Computed values

With r²SCAN+rVV10, we obtain for a cluster of 6 Co atoms on a MoTe2 monolayer (lowest-lying isomer found, unreacted with the support) (remark: this method missed its lab check; an atom lies within the surface; a larger cell may hold a lower, longer shape; rests on an intact structure that is metastable against reacting with the surface) a binding energy per atom against free atoms (positive if bound) of 2.93 eV.
Calculations on a 5-atom Nb cluster on bare wurtzite ZnO(10-10) (lowest form found, unreacted with the surface) with rev-vdW-DF2 (remark: the same calculation in r2SCAN+rVV10 missed its lab check; a larger cell may hold a lower, longer shape; rests on an intact structure that is metastable against reacting with the surface; the program warned about an electronic state) yield a binding energy per atom against free atoms (positive if bound) of 5.56 eV.
With rev-vdW-DF2, we obtain for a 2-atom antimony cluster adsorbed on the α-cristobalite SiO2(101) surface bearing 2.4 trimethylsiloxy and 2.4 OH groups per nm² (lowest-lying isomer found, unreacted with the support) (remark: the same calculation in r2SCAN+rVV10 missed its lab check; may include a change of the surface itself; an atom lies within the surface) a binding energy per atom against free atoms (positive if bound) of 1.80 eV.
Calculations on a 2-atom Bi cluster on Ru(0001), with a full layer of H in fcc hollows (lowest form found, unreacted with the surface) with PBEsol (remark: the same calculation in r2SCAN+rVV10 missed its lab check) yield a binding energy per atom against free atoms (positive if bound) of 3.34 eV.